DFT results

Compound & Theory & Shortest Ti–N bond length between adsorbate and surface [Å] & Shortest Ti-Ti bond length at the adsorbate/surface interface [Å] & Shortest F–Ti bond length between adsorbate and surface [Å] & Shortest N–Ti bond length between adsorbate and surface [Å] & Maximum Ti–F bond distance in the adsorbate [Å] & Ti-N bond length of the adsorbed species [Å] \\
\hline
Ti(NH)F4 adsorbate on the N/Ti-terminated TiN(100) facet & rev-vdW-DF2 & 2.25 & 3.00 & 1.97 & 1.98 & 2.12 & 1.85 \\